| Compound | Symmetry | Case | Functional | Remark | Result | expt. |
|---|---|---|---|---|---|---|
| Fe<sub>2</sub>Sn<sub>13</sub> | P-1 | - | r2SCAN | doubtful: it includes the strain energy of another functional's geometry | formation energy 0.2 eV per atom | - |
| ZrV2Te6 | C2/m | sheet, 1 layer | r2SCAN+D3(BJ) | - | average nearest-neighbor distance ⟨d<sub>NN</sub>⟩ 2.734 Å; vertical height h between the lowest and highest atoms 3.602 Å; length of lattice vector a 3.838 Å; b 19.09 Å | - |
| platinum (111) surface | Fm-3m | 9.0 Å film | HSE06 | - | work function φ 5.8 eV | work function = 5.7 eV ((111) face, experimental) |
| NPdTi<sub>2</sub> | P6<sub>3</sub>/mmc | - | SG4 | - | density of states within about 0.2 eV of the Fermi energy 0.805 states/eV per atom | - |
| As<sub>2</sub>In<sub>5</sub>N<sub>2</sub>P | Cm | neutral Cu in an interstitial position, 30-atom cell | PBEsol | - | maximum host-atom displacement Δr<sub>max</sub> 0.759 Å | - |
| Ba<sub>5</sub>BiO<sub>2</sub>Sb | Cm | - | PBEsol+D3 | - | m<sub>e</sub>* 0.57 m_0 | - |
| ordered In<sub>0.8</sub>Al<sub>0.2</sub>P<sub>0.2</sub>As<sub>0.8</sub> | I-4m2 | - | PBEsol | doubtful: it relaxed to a cell whose proportions differ from the given one's by over 8% | calculated highest occupied to lowest unoccupied eigenvalue gap 0.179 eV | - |
| Bi<sub>2</sub>MgO<sub>6</sub> | P4<sub>2</sub>/mnm | As-on-Bi substitution, 6.25% As | r2SCAN | - | length of lattice vector a 4.819 Å; c-axis lattice parameter 9.690 Å; mean distance between the dopant and its 6 nearest neighbours 1.876 Å; relative change in volume per atom -1.680 % | - |
| AsPt<sub>3</sub>V<sub>12</sub> | Pmmm | - | HSE06 | doubtful: the average over energy may be far from the value at the Fermi level itself, and can even change the other way | density of states within about 0.4 eV of the Fermi energy 0.649 states/eV per atom | - |
| C<sub>2</sub>Hf<sub>2</sub>N<sub>5</sub>Ti<sub>5</sub> | P-1 | neutral missing N atom (next to 3 Hf and 3 Ti), 28-atom cell, from the pure elements | MACE-MPA-0 (machine-learned potential) | - | formation enthalpy 3.3 eV | - |
| S<sub>5</sub>Se<sub>3</sub>Sn<sub>3</sub>Ti | P1 | neutral missing Se atom (site 2 of 3), 24-atom cell | HISS | - | density of states within about 0.4 eV of the Fermi energy 0.087 states/eV per atom | - |
| Y8GaAl2 | P-1 | neutral Y vacancy (next to 3 Al, 1 Ga and 7 Y), 33-atom cell | PBEsol | doubtful: it relaxed to a cell whose proportions differ from the given one's by over 8% | density of states within about 0.4 eV of the Fermi energy 1.077 states/eV per atom | - |